Computed values

Crystal & System & Method & Remark & C 1s BE (vs. E$_{vac}$ of the adsorbate-free surface, one-point calibration to experiment) [eV] \\
\hline
fluorinated monoclinic HfO$_2$(001) surface with 7.6 bridging F atoms per nm² & C atom (bonded to 3 H and N; one of 2 alike) of intact adsorbed SiMe3(NMe2), surface concentration Γ = 0.95 nm⁻² & HSE06 ΔSCF on r²SCAN+rVV10 geometries & its lab check passed, but had no case like this; one of several forms of this termination; the surface is metastable, as it has a lower form & 290.97 \\
(101) surface of α-cristobalite SiO$_2$ with a single-silanol density of 4.9 nm⁻² & C atom (bonded to 2 N and C; one of 2 alike) of intact adsorbed bis(N,N'-diisopropylacetamidinato)magnesium, surface concentration Γ = 0.61 nm⁻² & HSE06 ΔSCF on r²SCAN+rVV10 geometries & its lab check passed, but had no case like this; at best metastable, as a reacted form is lower & 292.01 \\
bare alpha-Al$_2$O$_3$ (1$\bar{1}$02) & C atom (bonded to H, N and C; one of 2 alike) of intact adsorbed pyridine, surface concentration Γ = 0.82 nm⁻² & PBEsol ΔSCF on r²SCAN+rVV10 geometries & less sure, as electrons probably drifted into a level that the hole pulls down & 291.59 \\
bare monoclinic ZrO2(-111) & C atom (in C4H9O; bonded to O and 3 C) of reacted tBuOH (split into C4H9O (on Zr) and H (on O)), coverage 0.75 per nm² & HSE06 ΔSCF on r²SCAN+rVV10 geometries & its lab check passed, but had no case like this; other products may be lower & 291.40 \\
β-Si$_3$N$_4$ (10$\bar{1}$0) surface without adsorbates & C atom (in C6H6N; bonded to H and 2 C, and to Si of the surface) of reacted aniline (split into C6H6N (on Si) and H (on N)), surface concentration Γ = 0.76 nm⁻² & PBEsol ΔSCF on r²SCAN+rVV10 geometries & its lab check passed, but had no case like this; other products may be lower; less sure, as electrons probably drifted into a level that the hole pulls down & 291.47 \\